Simulation summary

[r2SCAN meta-GGA] In2Ga2AsSb3 (space group P1, No. 1), Cd-on-Ga substitution (next to 4 Sb), 1/8 substitution (remark: doubtful): substitution energy = 0.70 eV
[PET-OMat-S+D3(BJ) (machine-learned potential)] ordered Sc0.75Al0.25N (space group R-3m, No. 166), Ge-on-Al substitution, 1/4 substitution: substitution energy = 3.09 eV
[PET-OMat-S (machine-learned potential)] niobium nitride (space group I41md, No. 109), S-on-N substitution, 1/18 substitution: substitution energy = 2.05 eV
[PET-MAD-S 1.6 (machine-learned potential)] diniobium carbide (space group P-3m1, No. 164), P-on-C substitution, (0001)-oriented, in-plane biaxial strain of -1%, 1 of 9 sites doped: substitution energy = 1.19 eV
[DFT (PBE)] Pb2CdS2Se (space group P3m1), Bi substituting for Cd, 1 in 4 (remark: doubtful): substitution energy = 0.80 eV
[DFT-LDA] indium(I) bromide (space group Cmcm, No. 63), Pb-on-In substitution, 1/12 substitution (remark: doubtful: it includes the strain energy of another functional's geometry): substitution energy = 0.60 eV
[SevenNet-0+D3(BJ) (machine-learned potential)] Ba3Sr3P4O16 (space group C2/m, No. 12), F-on-O substitution (site 1 of 6), 1/16 substitution: substitution energy = 2.04 eV
[r2SCAN meta-GGA] C15 HfFe2 (space group Fd-3m), Co substituting for Fe, 1 in 16 (remark: doubtful: it includes the strain energy of another functional's geometry): substitution energy = -0.15 eV
[r2SCAN meta-GGA] ScTaB4 (space group Pmmm, No. 47), Nb-on-Sc substitution, 1/4 substitution (remark: doubtful: it includes the strain energy of another functional's geometry): substitution energy = 1.04 eV
[PBE+D3(BJ)] ordered Hf0.6Zr0.4Se2 (space group P-3m1, No. 164), Sb-on-Se substitution (site 1 of 5), 1/30 substitution: substitution energy = 2.45 eV
[DFT (PBEsol)] ordered Ga0.5Al1.5O3 (space group R3, No. 146), Hg-on-Al substitution (site 3 of 3), 1/12 substitution (remark: doubtful: it includes the strain energy of another functional's geometry): substitution energy = 9.80 eV
[SevenNet-0 (machine-learned potential)] ordered Hf0.5Zr0.5N (space group P-6m2, No. 187), Ti-on-Zr substitution, 1/9 substitution: substitution energy = -0.04 eV